Calculated properties

Si, In–O defect pair (In_Si–O_i), charge 0, Cs symmetry, local vibrational mode: the 2nd highest of 2, mostly of atoms other than the defect's O by r²SCAN -> ω_harm 615 cm⁻¹, harmonic vibrational frequency (64-site supercell, single k-point) 623 cm⁻¹, harmonic LVM frequency with the defect's ¹⁶O replaced by ¹⁸O 613 cm⁻¹
low-cristobalite SiO2(101) (single-silanol coverage: 4.9 nm⁻²), band of the rock of CH3 bonded to N (mixed with the antisymmetric deformation of CH3 bonded to N; the highest in wavenumber of 5 such; one mode per cell) at the reacting site after the step O-H* + SiMe2(NMe2)2 → O-SiMe(NMe2)2* + CH4, computational cell 1.6 nm² in area by rev-vdW-DF2 (remark: such values missed their lab check in r2SCAN+rVV10; the product may have lower forms) -> harmonic vibrational wavenumber ν̃ 1286 cm⁻¹